rev-vdW-DF2//r²SCAN+rVV10 predicts that B2H6 adsorption on Si(100)-2×1 with a single Cl on each atom of every dimer (coverage 0.85 per nm², intact) (remark: not checked against measurements) has an adsorption energy (negative if bound) of -0.17 eV. r²SCAN + Boltzmann transport with a constant mean free path predicts that Ni2TaGa in Fm-3m, No. 225 (r2SCAN structure) (remark: not checked against measurements; the lattice has imaginary phonons at 295 K in one or more functionals) has a transverse orbital magnetoresistance Δρ/ρ (averaged over three axes, with field times mean free path at 100 T nm) of 0.56 %, a transverse orbital magnetoresistance Δρ/ρ (averaged over three axes, with field times mean free path at 1000 T nm) of 34 %, a longitudinal orbital magnetoresistance Δρ/ρ (averaged over three axes, with field times mean free path at 100 T nm) of 0.18 % and a longitudinal orbital magnetoresistance Δρ/ρ (averaged over three axes, with field times mean free path at 1000 T nm) of 3.5 %. PBEsol on r²SCAN geometries gives the recoil ejection of Cl from the surface of chlorinated monoclinic HfO2(-111), with 2.3 terminal Cl and 6.9 bridging Cl per nm² (kick 25° from the outward normal at a random open azimuth to the Cl atom, which has 1 Cl-Hf bond to the surface and is outermost, 1.31 nm² cell at 0 K) (remark: not checked against measurements) a frozen-atom removal energy (to take neutral Cl far away with every atom frozen) of 5.28 eV. r²SCAN ΔSCF gives a Ga atom (with a share of the trapped electrons; neighbours O at 1.86, 1.88 and 2.18 Å; nearest metal Zn at 2.44 Å; 1.67 Å from the defect) at an O vacancy holding one H (charge -1; as H on metal; the missing O was bonded to 1 In, 1 Ga and 2 Zn; nearest metals Ga at 1.7 Å, Zn at 1.9 Å, In at 2.4 Å, Zn at 2.5 Å and Ga at 3.5 Å) in amorphous InGaZnO4 (cooled at 3 K/ps) (remark: not checked against measurements; a learned potential made the glass; it may ionize in a larger cell; metals trap two of the electrons, and in HSE06 such forms are almost never as stable as charge +1; without the cell's charged background, about 0.2 eV higher per unit of positive charge) a core-level Ga 2p binding-energy shift (relative to its element's mean in the defect-free film) of -0.91 eV. r²SCAN+rVV10 gives the reaction Si-Si + HCl → Si-Cl + H-Si of one molecule with one Si-Si bond in amorphous SiC:H with a hydrogen content of 42 at.% (simulation cell Si40C44H60) (at one 2.28 Å bond picked for a low transition state, with the attacked Si bonded to 2 C and 2 Si, and the leaving Si to 3 C and 1 Si at angles of 103°, 112° and 117° to the bond) (remark: barely checked against measurements; the glass is a bond-switching model; other bonds change too; probably about 0.2 eV too low, to judge by coupled cluster on molecules) a transition-state energy (relative to the free gas and the empty glass) of 1.14 eV and an activation barrier (from the molecule's lowest state beside the bond) of 0.95 eV. harmonic transition-state theory on RPBE//rev-vdW-DF2 gives the dissociation of adsorbed SiH2Cl into adsorbed SiH2 and Cl on Ru(0001) a log10 of the forward rate constant in s⁻¹ (200 °C) of 7.0, a log10 of the forward rate constant in s⁻¹ (300 °C) of 8.0, a log10 of the forward rate constant in s⁻¹ (400 °C) of 8.6 and a log10 of the backward rate constant in s⁻¹ (300 °C, per site at unit coverages) of 6.6. transition-state theory on HSE06-D3(BJ)//r²SCAN+rVV10 predicts that the reaction O-H* + MoCl5 → O-MoCl4* + HCl at a full inhibitor layer of butanoic acid (bound by nPrCOOH + OH* → C4H7O2* + H2O; 4.5 per nm²) on a-Al2O3 (7.2 OH/nm²) (1.11 nm² cell, gas at 10 Pa) (remark: not checked against measurements; from a constrained structure, not a true saddle; one patch of a glass that a learned potential made; the final products' energy is unknown; the slab has a lower form; with estimated vibrations) has a log10 of the net rate per site in s⁻¹, ignoring competing reactions (250 °C) of -32.6, a log10 of the net rate per site in s⁻¹, ignoring competing reactions (400 °C) of -25.9 and a log10 of the net rate per site in s⁻¹, ignoring competing reactions (550 °C) of -21.6. r²SCAN+rVV10 gives the band of the rock of CH3 bonded to C (mixed with the rock of CH3 bonded to N; rock of CH2 bonded to C and N; the highest in wavenumber of 4 such; 2 modes per cell) at the reacting site after the step Hf(NEtMe)4 → Hf(NEtMe)3* + NEtMe* on clean (0001) surface of the β polymorph of Si3N4 (1.5 nm² cell) (remark: the product may have lower forms) a share of the named motion in the band of 24 %. r²SCAN+rVV10//rev-vdW-DF2 predicts that the dissociation of adsorbed CH3N(C)CH2CN(CH3)CH3 into adsorbed CH3N(C)CH2CN(CH2)CH3 and H on Ni(111) (remark: the same calculation in rev-vdW-DF2 missed its lab check) has an activation barrier from the adsorbed reactant of 0.84 eV. transition-state theory with Eckart tunneling on PW6B95-D3(BJ)//ωB97X-D3(BJ) gives the gas-phase abstraction Ru(C2H5)Cp(CO)2 + H → Ru(C2H4)Cp(CO)2 + H2 (remark: not checked against measurements) a log10 of the rate constant in cm³ molecule⁻¹ s⁻¹ (100 °C, high-pressure limit) of -12.4, a log10 of the rate constant in cm³ molecule⁻¹ s⁻¹ (200 °C, high-pressure limit) of -12.1, a log10 of the rate constant in cm³ molecule⁻¹ s⁻¹ (300 °C, high-pressure limit) of -11.8 and a log10 of the rate constant in cm³ molecule⁻¹ s⁻¹ (400 °C, high-pressure limit) of -11.6. transition-state theory on ωB97M-V//r²SCAN+rVV10 gives the reaction O-[C4H12NSi]* + Mo(NtBu)2(NMe2)2 → O-Mo(NtBu)2(NMe2)* + [C4H12NSi]NMe2 (Mo(NtBu)2(NMe2)2 = bis(tert-butylimido)bis(dimethylamido)molybdenum) at a full inhibitor layer of bis(dimethylamino)dimethylsilane (bound by SiMe2(NMe2)2 + H* → SiC4H12N* + C2H7N; 2.1 per nm²) on a-SiO2 (4.1 OH/nm²) (1.45 nm² cell, gas at 10 Pa) (remark: not checked against measurements; from a constrained structure, not a true saddle; one patch of a glass that a learned potential made; the slab has a lower form; with estimated vibrations) a log10 of the net rate per site in s⁻¹, ignoring competing reactions (150 °C) of -19.7, a log10 of the net rate per site in s⁻¹, ignoring competing reactions (250 °C) of -17.5 and a log10 of the net rate per site in s⁻¹, ignoring competing reactions (350 °C) of -16.0. DFT-PBEsol predicts that La3Sn5 in Cmcm, No. 63 (r2SCAN structure, axes b < a < c) has a ballistic conductance per area (across the (001) plane) of 0.321 ×10¹⁵ S/m², a ballistic conductance per area (across the (100) plane) of 0.253 ×10¹⁵ S/m², a ballistic conductance per area (across the (010) plane) of 0.257 ×10¹⁵ S/m², a ballistic conductance per area (across the (110) plane) of 0.259 ×10¹⁵ S/m², a ballistic conductance per area (across the (101) plane) of 0.298 ×10¹⁵ S/m² and a ballistic conductance per area (across the (011) plane) of 0.290 ×10¹⁵ S/m².